## Al2O3 (aluminum oxide) in P21/c, (001) face, 10.1 Å film
r²SCAN+D3(BJ)-ATM results
specific surface energy: 1.61 J/m2
lab value: Al2O3 (phase not stated): mean surface energy = 0.9 J/m²

## Cs2AgAuTe2 (cesium silver gold telluride) in P-6m2, (11-20) face, 7.1 Å film
DFT-r2SCAN results
specific surface energy: 0.20 J/m2

## NaLi2LaP2 (sodium lithium lanthanum phosphide) in P-3m1, (11-20) face, 10.7 Å film
r²SCAN+SOC results
specific surface energy: 0.95 J/m2

## Pd4NiAl5 intermetallic in P4/mmm, (110) face, 4.2 Å film
DFT-PBEsol results
specific surface energy: 1.52 J/m2